DFT results

BAs (F-43m), under a constant hydrostatic tension of 2 GPa, in tension along [111], other stresses relaxed, stress and strain counted from the hydrostatic state by DFT-r2SCAN -> frequency of the softest non-translational phonon mode in a small supercell under 12.5% tensile strain (negative values denote imaginary modes) 4.40 THz
gas-phase ligand exchange between WH₂(O)F₂ and BH₃ to form WH₃(O)F and BH₂F by ωB97M-V//ωB97X-D3(BJ) -> ratio of the Eckart tunneling-corrected to the uncorrected rate constant for the highest TS at 100 °C 1, ratio of the Eckart tunneling-corrected to the uncorrected rate constant for the highest TS at 200 °C 1, ratio of the Eckart tunneling-corrected to the uncorrected rate constant for the highest TS at 300 °C 1, ratio of the Eckart tunneling-corrected to the uncorrected rate constant for the highest TS at 400 °C 1
bare Ir(111), ordered monolayer of the phosphonic acid C6H6F9O3P (R-PO(OH)2 → RPO3H* + ½ H2, R = 1H,1H,2H,2H-perfluorohexyl), 2.24 molecules per nm², 1 per cell by rev-vdW-DF2 -> tail gauche bond count 0 per cell, average number of bonds to the surface 2 per molecule, mean O_ads–Ir_surf bond length 2.12 Å
ZnGaInO₄ (P2/m), N_O–N_O, Ga and Zn ordered in rows, charge +2, spin 1, on the O site with 2 Ga and 2 Zn at a mean 1.99 Å and the O site with 3 In and 1 Zn at a mean 2.12 Å, about C1 symmetry, nucleus: Zn with 3 O at 1.96 to 2.00 Å and 1 N at 2.08 Å, 2.83 Å from the atom with the most spin by PBEsol on HSE06 geometries (remark: the ground state is unsure) -> quadrupole coupling constant of ⁶⁷Zn 14.2 MHz, site spin magnetisation (Voronoi-cell integration) 0.064 electrons
the aqueous equilibrium [Sb(OH)4]⁻ + C6H8O7 ⇌ [Sb(C6H4O7)(H2O)2]⁻ + 2 H2O, ligand, in any protonation state: citrate by r2SCAN-D4/SMD//B3LYP-D4 with no outer waters (remark: not checked against measurements, and ωB97M-V/SMD's mean absolute error on binding constants is 9.3 log units) -> logarithmic equilibrium constant log K at 25 °C 14.2
the gas-phase protolysis Al(CH3CH(CH3)O)(CH3)2 + PH3 → Al(CH3)2(PH2) + CH3CH(CH3)OH by PBE0-D3(BJ)//ωB97X-D3(BJ) (remark: the same calculation in ωB97M-V missed its lab check on activation energies; the saddle lies below the separated products) -> activation enthalpy at 298 K relative to the separated reactants on the singlet surface 49.9 kJ/mol
clean NiSi(010) slab (Miller indices referred to the Pnma cell with b shortest), Si atom (bonded to 2 H and 2 N, and to 2 Ni of the surface) of intact adsorbed SiH2(NHtBu)2, coverage 0.44 per nm² by PBEsol ΔSCF on r2SCAN+rVV10 geometries (remark: its lab check passed, but had no case like this; the thin slab distorts; the surface is metastable, as it has a lower form) -> Si 2p3/2 binding energy (referenced to the Fermi level, calibrated to one measured line) 101.16 eV, Si 2p3/2 binding energy shift relative to the substrate peak 1.40 eV
extra Ir atom in densified amorphous SiO₂, charge +2, Fermi level at mid-gap, mean over cells' lowest sites by HSE06 on r2SCAN geometries (remark: not checked against measurements; the glass is a bond-switching model) -> solution energy relative to a free Ir atom -0.03 eV
(101)-oriented α-cristobalite SiO₂ with a single-silanol surface concentration of 4.9 × 10¹⁴ cm⁻², C atom (in C8H21HfN2O2; bonded to 3 H and N; one of 2 alike) of the adsorbed product of the step O-Hf(NEtMe)3* + glycol → O-Hf(NEtMe)2(OCH2CH2OH)* + HNEtMe (earlier: Hf(NEtMe)4 binds at O-H and loses NEtMe as HNEtMe), coverage 0.61 per nm² by PBEsol ΔSCF on r2SCAN+rVV10 geometries (remark: not checked against measurements; the product may have lower forms) -> core-level C 1s binding-energy shift relative to C bonded to 3 H and N in gaseous Hf(NEtMe)4, a mean over 4 such atoms 0.13 eV
the reaction SiH3Cl* → SiH2Cl* + H* on Si-terminated PtSi(011) (axes b < a < c) precovered with 17.7 Pt per nm², 1.58 nm² cell by RPBE//rev-vdW-DF2 (remark: the path may rise further; only an estimate, as no saddle converged; further bonds break past the saddle; the top lies below the separated reactants or products) -> ETS relative to the gas-phase reactant 0.20 eV
Y_Al point defect close to the interface of amorphous Al₂O₃ on amorphous InGa₃Zn₂O₈, 0.2 Å into the amorphous InGa3Zn2O8 from interface 1, at a site bonded to 5 O, Fermi level at the VBM of amorphous InGa3Zn2O8, against hcp Y and fcc Al by DFT-HSE06 (remark: one site in one model; a hybrid's energy for a metal is a doubtful reference; not checked against measurements) -> formation energy, charge state 0 0.22 eV
(100) facet of δ-ZnCl₂, reaction Zn(Me2amd)* + Cl* + H(Me2amd)(g) → Zn(Me2amd)2* + HCl(g) (Me2amd = N,N'-dimethylacetamidinate) at a top Zn atom (originally bonded to 4 Cl), 1.82 nm² cell by RPBE//r2SCAN+rVV10 (remark: not checked against measurements; a state may be metastable) -> reaction energy of ligand uptake 1.61 eV
reaction MoI₄* → MoI₃* + I* on Si-terminated tetragonal MoSi₂(112) precovered with 6.5 CH₃ per nm², 1.24 nm² cell by RPBE//rev-vdW-DF2 (remark: the layer has a lower arrangement that the search missed; the barrier may be far too high, as the path may not begin at the reactant's lowest pose; the surface itself rearranges; the layer rearranges into a higher form than its reference, and a lower one may exist; close to its periodic image, so may depend on the cell's size; may include a further rebuilding of the surface; getting through the layer probably has a higher barrier) -> ETS relative to the gas-phase reactant 3.76 eV
cubic CaF₂, Be_Ca center by DFT-HSE06 (remark: this charge state isn't settled) -> nearest-neighbor Be-F distance (charge state -2) 1.55 Å, Be dopant offset from the lattice site at q = -2 1.26 Å
interstitial O near the interface of SiO2 on the polar faces of 4H-SiC, 4.9 Å into the 4H-SiC from interface 2, the C face, (000-1), of 4H-SiC against SiO2, bonded to 1 C + 2 Si at charge +2, bonded to 3 Si at charge -2 by HISS (remark: one site in one model; the same calculation in HSE06 missed its lab check) -> effective electron correlation energy, U_eff, of the defect in charge state +1 0.81 eV, effective electron correlation energy, U_eff, of the defect in charge state 0 3.34 eV, effective electron correlation energy, U_eff, of the defect in charge state -1 -1.44 eV
S in-diffusion at Al-terminated Al₃Ti(110), 1.4 S atoms/nm², from its most stable site on the surface to that 2.15 to 5 Å deep by r2SCAN+rVV10 + harmonic transition-state theory on rescaled rev-vdW-DF2 geometries and vibrations (remark: not checked against measurements; the saddle leads to a state with a displaced host atom) -> log10 of the rate coefficient in 1/s at 200 °C -43.3, log10 of the rate coefficient in 1/s at 300 °C -33.5, log10 of the rate coefficient in 1/s at 400 °C -26.7